W-for-Co substitution at the coincidence-site-lattice interface of CoSi2(111) (Si-terminated) and TaN(0001) (WC-type, N-terminated), A = 0.86 nm² per solute, coincidence lattice of 7:12 surface meshes, azimuthal rotation 10.9°, TaN strained by -2.2% and -2.2% by DFT-r2SCAN (remark: not checked against measurements; an idealized interface, with no sites tried inside the TaN; a lower structure may exist; the clean interface may be only metastable; the conductor would break within itself first; the fracture surfaces are metastable) -> free-surface segregation energy from its most stable form, off the lattice sites beside an empty Co site, in bulk CoSi2 (negative if bound) (solute on the TaN fracture surface) -2.16 eV